Calculated properties

We ran DFT (r2SCAN) on the (130) surface of Ti2GeSi3 (space group C2221) (ending in Ti2GeSi3 over Ti2GeSi3) and found that its direction-averaged surface stress (tensile positive) is 1.2 N/m.